{"formula": "(111) SrF2 surface", "case": "ligand transfer F* + Hacac → acac* + HF, which hands acac to a top Sr atom (originally bonded to 7 F), 1.29 nm^2 surface supercell", "xc": "r2SCAN+rVV10", "d_O-Sr (new bond, product) [Å]": 2.78}